Q: What does TM give for MnFeSe2F2 (Pm)?
A: The electronic density of states near the Fermi level (within about 0.4 eV) is 0.675 states/eV per atom, the spin polarisation of the electronic states near the Fermi level is -7.55 % and the maximum site-projected spin moment is 3.826 μ_B.

Q: What does PBEsol give for Sr2Hg4In2BiSb (Cm)?
A: The electronic density of states near the Fermi level (within about 0.4 eV) is 0.306 states/eV per atom and the ΔE_mix vs. C2/m SrHg2InBi and C2/m SrHg2InSb is 0.786 meV/atom.